Rb4Si2GeCS2 (Cm), +1.6% uniaxial strain along [100]
functional: GLLB-SC
electron band mass: 0.83 m0

21R-SiC (R3m), +1.5% axial strain in the [0001] direction
functional: DFT-PBE
electron band mass: 0.52 m0
experiment: unstrained SiC (α, wurtzite, P63mc): electron mass = 0.6 m_e

cubic perovskite HfCaO3, pressure: 1.5 GPa
functional: DFT-PBE
electron band mass: 0.50 m0

SnTi2Pb3O9 (Pm), -0.8% axial strain in the [010] direction
functional: DFT-PBE
remark: doubtful
electron band mass: 1.55 m0

K3S2O (P3), (0001) in-plane biaxial strain of -0.8%
functional: DFT-PBE
electron band mass: 0.49 m0

GeC2O6 (C222)
functional: PBE+U
electron band mass: 0.88 m0

ordered BaZr0.5Ti0.5O3 (Amm2), +3% equibiaxial strain in (001), other strain components zero
functional: DFT-PBE
electron band mass: 1.16 m0

ScSb5O12 (R-3m)
functional: DFT-PBEsol
electron band mass: 0.92 m0

TiBi2SrO6 (R32)
functional: AM05
electron band mass: 0.85 m0

Al6InPAs6 (Imm2)
functional: DFT-PBE
remark: doubtful
electron band mass: 0.27 m0

SnCdO2 (P4/nmm)
functional: optB88-vdW
electron band mass: 0.59 m0

WHfO5 (Pmc21)
functional: DFT-PBE
remark: doubtful
electron band mass: 0.98 m0

CdLi2SiSe4 (I-4)
functional: DFT-PBEsol
electron band mass: 0.24 m0

1T-HfS2, (0001) in-plane biaxial strain of +3%
functional: DFT-r2SCAN
remark: doubtful
electron band mass: 0.76 m0

CuAlSSe (Pmm2)
functional: DFT-r2SCAN
electron band mass: 0.22 m0

ordered Hf0.5Zr0.5O2 (P-4m2), [001] axis strained by +3%, remaining dimensions unchanged
functional: DFT-r2SCAN
electron band mass: 1.01 m0

K2Te3 (Pnma), strained +2.4% in shear between [010] and [001]
functional: BLYP
electron band mass: 0.24 m0

ordered CuIn0.25Ga0.75O2 (P-3m1), (10-10) in-plane biaxial strain of -1%
functional: optB88-vdW
electron band mass: 0.51 m0

LiMgP (P-62m)
functional: DFT-r2SCAN
electron band mass: 0.31 m0

Al3Ta3N8 (P-6)
functional: DFT (LDA)
electron band mass: 0.82 m0

GeSi3O8 (Pmmm), at 10 GPa
functional: DFT (LDA)
electron band mass: 0.55 m0

ordered Mg0.5Cd0.5GaAlO4 (Imm2)
functional: MS2
electron band mass: 0.29 m0

ordered HfGe0.5Si0.5O4 (I-4m2), strained +1.5% in shear between [110] and [001]
functional: DFT-PBEsol
electron band mass: 0.55 m0

ordered InSe0.75S0.25, two-dimensional crystal
functional: DFT-PBEsol
electron band mass: 0.19 m0